DFT results

r²SCAN+rVV10 run on KC6HO4Cl2·2H2O(1 0 -1) slab (space group P2_1/c, no. 14), outermost layer H, subsurface O (out of CO), H (out of CHO2), KHO (out of KHOCl), Cl (out of KHOCl), H, CO, CHO2, CH2OCl, C, C2O, C2O, C, CH2OCl, CO2 (out of CHO2), C (out of CO) and KHOCl finished: occupied surface-state level above the bulk VBM = 0.14 eV, direction-averaged surface stress (tensile positive) = 0.0 N/m